Q: What does r²SCAN+rVV10 give for the reaction Si-H + H2 → Si-H + H2 of one molecule with one Si-H bond in silicon-rich hydrogenated amorphous silicon nitride (SiN:H) with 13% H (modelled as Si52N56H16) (at one 1.49 Å bond picked for a low transition state, with the attacked Si bonded to 1 H, 2 N and 1 Si, and the leaving H to 1 Si, in the product) (remark: the glass is a bond-switching model)?
A: The Si···H separation of the attacked centre and the guest molecule's attacking atom is 1.49 Å.

Q: What does RPBE//rev-vdW-DF2 give for atomic H adsorbed on Rh(211) precovered with 1.7 hfac per nm² (1.78 nm² cell, hfac: hexafluoroacetylacetonate) (remark: the same calculation in rev-vdW-DF2 missed its lab check on clean surfaces; the layer has a lower arrangement that the search missed; the search may have missed a lower arrangement of the layer; the clean surface's cell may differ in width)?
A: The ΔΔE_ads vs. clean surface (positive = weaker binding) is 0.01 eV.

Q: What does DFT (LDA) give for La-doped rutile TiO2 with 1 La replacing Ti and 1 interstitial Li per 8 formula units (energetically most favorable arrangement found, stress-free (P1), referred to the ideal rutile cell with a ≤ b) (remark: the same calculation in r2SCAN+rVV10 missed its lab check; the rutile cell is partly reconstructed; the cell is polar, so this may be a frozen ferroelectric's response; undoped rutile TiO2 comes out much too soft)?
A: The soft-mode share of the b-axis lattice permittivity is 0.30.

Q: What does binary-encounter-Bethe (BEB) theory on G0W0 levels//ωB97X-D3(BJ) give for gaseous GeH3(SMe) (name: (methanethiolato)germane) (remark: not checked against measurements)?
A: The Maxwellian electron-impact ionization rate coefficient at Te = 2 eV is 4.3e-16 m³/s, the Maxwellian electron-impact ionization rate coefficient at Te = 3 eV is 3.2e-15 m³/s, the Maxwellian electron-impact ionization rate coefficient at Te = 5 eV is 2e-14 m³/s and the Maxwellian electron-impact ionization rate coefficient at Te = 10 eV is 9.5e-14 m³/s.

Task: estimate the r²SCAN on r²SCAN+rVV10 geometries result for a surface Hf atom (bonded to 6 O, and to Co of the adsorbate; 1.1 Å below the adsorbate-free surface's top heavy atom) beside intact adsorbed CoCp(CO)2 on pristine (-111) facet of m-HfO2 (coverage 0.76 × 10¹⁴ cm⁻²) (remark: less sure, as electrons probably drifted into a level that the hole pulls down).
Answer: Bader charge on Hf in the core-hole state, including the charge of the hole 2.67 e

Task: estimate the ωB97M-V//r²SCAN+rVV10 result for the reaction O-W(NtBu)2(NMe2)* + OH → O-W(NtBu)2(OH)* + NMe2 (ligand's substitution by a radical; following O-H* + W(NtBu)2(NMe2)2 → O-W(NtBu)2(NMe2)* + HNMe2; the grafted W is bonded to one O of the surface) on α-cristobalite SiO2(101) with 4.9 Q3 silanols (single Si-OH) per nm² (cell cross-section 1.63 nm² parallel to the surface) (remark: not checked against measurements).
Answer: energy of reaction between isolated reactants and isolated products -0.94 eV, reaction energy for the lowest-energy site found, between separated reactants and separated products -1.04 eV, energy change from separated reactants to products still adsorbed on the surface -1.60 eV and energy cost of desorbing the gaseous product from the surface 0.66 eV

Q: What does r²SCAN+rVV10 give for an isolated B atom on free-standing 1L h-BN with a hexagonal six-atom pore whose 6 rim atoms are each bonded to one H (remark: r2SCAN+rVV10 missed the one such barrier measured; bonds of the sheet break open; changing places with one of the sheet's atoms may be far easier)?
A: The ETS for permeation (relative to the free atom) is -0.12 eV and the saddle-point energy for passage through the sheet, relative to the pristine-sheet adatom is 0.52 eV.

Task: estimate the HSE06-D3(BJ)//r²SCAN+rVV10 result for the reaction Sc* + 3 F* + 2 Zn(C2H5)2(g) → Sc vacancy + ScF(C2H5)2(g) + 2 ZnF(C2H5)(g) at a top Sc atom (originally bonded to 5 F) on ScF3(100) at its fivefold site (1.62 nm² cell) (remark: r2SCAN+rVV10 missed its lab check on which materials etch; includes a rearrangement of the surface; the vacancy's form may be peculiar to r2SCAN+rVV10).
Answer: total reaction energy per atom removed 8.50 eV